| Crystal | Symmetry | Functional | Mean Ba-site bond distance (CN = 10) [Å] |
|---|---|---|---|
| Cd2BaK2Te4 | C2/m, monoclinic | HSE | 3.708 |